Computed values

formula & system & method & remark & result \\
\hline
additional O atom in a-Ta$_{4}$N$_{5}$ & in one cell, at the most stable site, with nearby atoms Ta 2.13, Ta 2.15, Ta 2.25, Ta 2.33, N 2.44 Å away & DFT-r2SCAN & a most stable site has a host atom moved to another place, and a lower one may have been missed; a learned potential made the glass & vibrational frequency ν$_{min}$ of O (lowest of 3 modes, fixed host) 341 cm⁻¹; intermediate of the three vibrational eigenfrequencies of the O atom in a static host 400 cm⁻¹; highest of the three normal-mode frequencies of oxygen in a rigid host 523 cm⁻¹ \\
activated complex for oxygen diffusion into the (111) face of copper & most weakly held atom of an adsorbed O layer, 5.9 atoms per nm² (3 per cell), remainder left on the surface, between the shallow (≤ 2.15 Å) and deeper (2.15–4.3 Å) minima, both lowest-energy sites & rev-vdW-DF2 & the saddle leads to a state with another adatom moved & smaller of the two oxygen normal-mode frequencies transverse to the reaction path with the host immobilized 623 cm⁻¹; larger of the two oxygen normal-mode frequencies transverse to the reaction path with the host immobilized 638 cm⁻¹ \\